| compound | symmetry | case | theory | result |
|---|---|---|---|---|
| Mn₃Ga₄ | C2/m | (113̄) surface plane | r2SCAN | surface energy σ 1.11 J m-2 |
| VRe₂O₉ | Cmc2₁ | (010) surface plane | r²SCAN+rVV10 | ionisation energy 6.80 eV |
| SrAl₂SiO₃N₂ | P2₁2₁2₁ | - | G0W0@r²SCAN | offset of the lowest direct bandgap above the fundamental bandgap in one-shot GW before excitonic corrections 0.00 eV |
| protactinium pentachloride | C2/c | (130) surface plane | r²SCAN+rVV10 | surface energy σ 0.10 J m-2 |
| vanadium diphosphide | C2/m | - | r2SCAN | total magnetic moment per atom 0.00 μB per atom |
| Y₅Mo₂O₁₂ | C2/m | (112̄) surface plane | r2SCAN | surface energy σ 1.00 J m-2 |
| CaMg₂As₂ | P3̄m1 | - | the RPA on formation and cohesion (on r²SCAN's orbitals) | cohesive energy E_coh from ACFDT-RPA 3.09 eV atom⁻¹ |
| Ti₃Se | Cmcm | - | r2SCAN | shear modulus G 68 GPa; Young's modulus (Y) 176 GPa |
| ZnGaAsS | Pmn2₁ | - | r²SCAN+rVV10 | heat of formation -0.67 eV atom⁻¹ |
| ZrNi₂ZnAl₄ | I4/mmm | - | derived from ABINIT (r²SCAN) and from the RPA on formation and cohesion (on r²SCAN's orbitals) | ΔEf(RPA) − ΔEf(DFT) 0.021 eV atom⁻¹ |
| Y2GaS | Cmcm | - | r2SCAN | shear modulus G 54 GPa; Young's modulus (Y) 134 GPa |
| ordered ZnGe₀.₅Si₀.₅P₂ | I4̄ | - | AFQMC on the volume (with the RPA's size correction) | B_AFQMC 91.7 GPa; V0 (AFQMC) 19.43 Å³/atom; relative change in cell volume on going from DFT to auxiliary-field QMC 0.2 % |
| L12 Ni₃Ge | - | - | a learned potential, harmonic, on a structure that the potential relaxed and DFT didn't | lowest Γ-point optical phonon frequency from a machine-learned potential (negative if imaginary) 173 cm^-1; highest Γ-point phonon frequency without LO-TO splitting (machine-learning potential) 300 cm^-1; lowest vibrational wavenumber among modes that double the unit cell (machine-learned force field, negative when imaginary) 93 cm^-1; largest imaginary phonon frequency from a machine-learning potential (given as negative, 0 if none) 0 cm^-1; upper limit of the phonon spectrum predicted by an ML potential 315 cm^-1; first moment of the normalised phonon DOS from a machine-learned potential 196 cm^-1 |
| Ga-1212 (Sr₂YCu₂GaO₇) | - | - | r2SCAN | largest atomic magnetic moment 0.50 μ_B; magnetization 0.00 T; magnetic energy difference ΔE = E_other − EFM (lowest-energy other order) -68 meV per magnetic atom |
| CaCu5-type YNi₅ | - | (112̄1) surface plane | r2SCAN | WF 4.15 eV |
| chalcopyrite silver aluminum telluride | - | - | r2SCAN | shear modulus G 17 GPa; Young's modulus (Y) 47 GPa |